First-principles data

We ran GFN1-xTB (tight binding) on Ti$_{5}$C$_{2}$N$_{3}$ (C2/m, #12) and found that its bulk modulus is 250 GPa.
When RuFe2Pd (P4/mmm) is calculated with MACE-MPA-0 (machine-learned potential) (remark: not the ground state), the bulk modulus is 167 GPa.
We ran PET-OMat-S (machine-learned potential) on PdZnAl$_{4}$ (I422, #97) and found that its bulk modulus is 95 GPa.
We ran GGA-PBEsol on Cd$_{2}$Al$_{5}$ (I4/mmm, #139) and found that its bulk modulus is 72 GPa.
We ran GGA-PBEsol on ScGaGeSiO$_{7}$ (P1, #1) and found that its bulk modulus is 148 GPa.
We ran EAM (force field) on Fe6Co5Ni (Pmmm) and found that its bulk modulus is 177 GPa.
When Ge3Sn3P8 (P-6) is calculated with PET-MAD-S 1.6 (machine-learned potential), the bulk modulus is 38 GPa.
We ran PET-OMat-S (machine-learned potential) on Hf5CP4 (I4/m) and found that its bulk modulus is 142 GPa.
We ran PET-OMAD-S (machine-learned potential) on ordered Mg$_{0.5}$Cd$_{0.5}$Se$_{0.25}$S$_{0.75}$ (Cm, #8) and found that its bulk modulus is 55 GPa.
When CsRbS3 (Cmc21) is calculated with GGA-PBEsol, the bulk modulus is 15 GPa.
We ran EAM (force field) on CoNiPd$_{2}$ (Pmm2, #25) and found that its bulk modulus is 171 GPa.
When ordered GeS$_{0.2}$Se$_{0.4}$Te$_{0.4}$ (Cm, #8) is calculated with PET-OMat-S (machine-learned potential), the bulk modulus is 31 GPa.
When Ni3Ag3Al2 (Pmm2) is calculated with GGA-PBE, the bulk modulus is 130 GPa.
We ran MACE-MPA-0+D3(BJ) (machine-learned potential) on ordered Sn$_{0.5}$Ge$_{0.5}$Se$_{2}$ (C2/m, #12) and found that its bulk modulus is 29 GPa.
We ran GFN1-xTB (tight binding) on ordered In$_{0.25}$Ga$_{0.75}$N (P$\bar{4}$3m, #215) and found that its bulk modulus is 93 GPa.
When PtPd$_{3}$Si$_{2}$Ge$_{2}$ (Cmc2$_{1}$, #36) is calculated with PET-OMat-S (machine-learned potential), the bulk modulus is 138 GPa.
When Sc$_{2}$Nb$_{2}$BC (Cm, #8) is calculated with PET-OMAD-S (machine-learned potential), the bulk modulus is 101 GPa.
When Sb$_{2}$AsPO$_{8}$ (Pm, #6) is calculated with SevenNet-0+D3(BJ) (machine-learned potential), the bulk modulus is 35 GPa.
When PtNiCuZn (Pmm2, #25) is calculated with PET-OMat-S (machine-learned potential), the bulk modulus is 164 GPa.
We ran SevenNet-l3i5+D3(BJ) (machine-learned potential) on tetragonal silicon disulfide and found that its bulk modulus is 28 GPa.
We ran PET-MAD-S 1.6 (machine-learned potential) on Al5PAs4 (Imm2) and found that its bulk modulus is 70 GPa.
When ordered HgSe$_{0.75}$S$_{0.25}$ (P$\bar{4}$3m, #215) is calculated with Stillinger-Weber (force field), the bulk modulus is 55 GPa.
We ran PET-MAD-S 1.6+D3(BJ) (machine-learned potential) on ordered RbBSe$_{1.25}$S$_{1.75}$ (P1, #1) and found that its bulk modulus is 22 GPa.
When cubic spinel zinc indate is calculated with AM05, the bulk modulus is 146 GPa.